Simulation summary

[r2SCAN+rVV10] InS [No. 139]: mass density = 5.54 g cm⁻³, energy above the convex hull of competing phases = 23 meV per atom, atomisation energy per atom = 3.54 eV atom⁻¹ [observed: InS (orthorhombic, Pnnm): density 5.2 g/cm³ (298 K)]
[r2SCAN meta-GGA] Zr2RuSi2 [C2/m]: net spin moment = 0.00 Bohr magnetons per atom
[r2SCAN meta-GGA] tetragonal spinel Zn2GeO4: conduction-band effective mass = 0.27 mₑ
[r2SCAN+rVV10] MgCrO4 [No. 63]: formation enthalpy = -2.31 eV atom⁻¹ [observed: MgCrO4 (phase not stated): formation enthalpy -318.3 kcal/mol]
[r2SCAN, averaged at 300 K] AgMgInI6 [No. 146]: mean hole effective mass mh* = 2.82 mₑ
[r2SCAN+rVV10, averaged at 300 K] NbOI2 [C2]: mean hole effective mass mh* = 2.47 mₑ
[r2SCAN+rVV10] K2Ba2Pt [R3m]: net spin moment = 0.00 Bohr magnetons per atom
[a calculation of effective masses (r2SCAN on HSE06's structure, without spin-orbit coupling)] In2O2(CO3) [No. 1]: depth of the highest opposite-spin valence state below the valence band maximum = 0.00 eV